Computed values

formula; case; theory; remark; result
a-Al2SiO5; reaction Al-O + HF → Al-F + H-O of one molecule with one Al-O bond, attack at Al 4-fold coordinated by O, leaving O 2-fold coordinated by Al with a 126° bond angle, one 1.7 Å bond chosen for low TS and product energies; PBE0-D3(BJ) on r2SCAN+rVV10 geometries; a learned potential made the glass; theoretical gamma-point energy gap of the simulation cell before exposure to the molecule 6.47 eV
clean Si(111)-2×2 with adatoms; "reaction H2O(g) → OH* + H* (dissociative adsorption; OH goes to the Si adatom and H to the Si rest atom) at an adatom and the nearest rest atom (bare Si and bare Si), computational cell spanning 1.54 nm^2"; rev-vdW-DF2//r2SCAN+rVV10; not checked against measurements; "E(pre-reaction complex) − E(surface) − E(gas-phase reactant) -0.34 eV; reaction energy ΔE (separated reactants → product) -2.25 eV"